First-principles data

compound  space group  system  method  result  experiment
O9 Ru2 Sn1 Sr3  P4/mmm  -  PBE  N(E) within ~0.4 eV of E_F 0.314 states/eV per atom; spin polarisation near the Fermi level -19.23 %; largest local magnetic moment (spin contribution) 1.416 μB  -
Ga2 W1  P6₃/mmc  -  PBEsol  N(E) within ~0.4 eV of E_F 0.639 states/eV per atom  -
N2 Ta1 W1  P-6m2  (10-10)-plane biaxial strain: -0.75%  PBEsol  V/N 10.3 Å³ per atom  -
wurtzite CdS  -  -  PBEsol  compression modulus 62 GPa  bulk modulus = 62.7 GPa (wurtzite)